Crystal, Symmetry, Method, Mean density of states in a window of roughly ±0.2 eV centred on E_F [states/eV per atom], Fermi velocity averaged over the Fermi surface [10⁵ m/s]
Hf2MoPb, P4/mmm, HSE12s, 0.323, 5.498